First-principles data

PET-MAD-S 1.6 (machine-learned potential) predicts that Cu6Ge (copper germanide) [R-3m] (remark: without LO-TO splitting) has a highest-frequency Γ mode without LO–TO splitting of 220 cm-1. PBEsol predicts that Hf2AlN (hafnium aluminum nitride) [R3m] has a mean atomic volume of 15 Å³/atom.